Within r²SCAN+rVV10, NEt3 adsorbed on Ru(0001), with a quarter layer of O in hcp hollows (2×2) (coverage 0.99 per nm², intact) is found to have a shortest bond from adsorbate H to surface Ru of 1.96 Å, a largest change in C-H bond length on adsorption of 0.082 Å and a largest change in C-N bond length on adsorption of -0.051 Å.